Compound & Symmetry & Functional & Remark & Formation enthalpy [eV/atom] \\
\hline
RhCo2Al3 & P4/mmm & r2SCAN & - & -0.75 \\
strontium magnesium hydride (Sr$_{2}$MgH$_{6}$) & P$\bar{3}$m1, No. 164 & PBEsol & - & -0.49 \\
La$_{4}$BBrCl$_{4}$ & C2/m, No. 12 & HSE06 & doubtful: it includes the strain energy of another functional's geometry & -1.83 \\
magnesium rhodium silicide (MgRh$_{2}$Si) & Cmcm, No. 63 & HSE06 & doubtful: it includes the strain energy of another functional's geometry & -0.91 \\
intermetallic HfPd$_{5}$Cu$_{2}$ & I4/mmm, No. 139 & HSE06 & doubtful: it includes the strain energy of another functional's geometry & -0.64 \\
intermetallic Ti$_{4}$CoAl$_{3}$ & Cm, No. 8 & rev-vdW-DF2 & doubtful: it includes the strain energy of another functional's geometry & -0.26 \\
WMnFeAl & F-43m & HSE06 & doubtful: it includes the strain energy of another functional's geometry & 0.35 \\
intermetallic Mg$_{3}$Ni$_{2}$In$_{2}$ & R$\bar{3}$m, No. 166 & PBEsol & - & -0.18 \\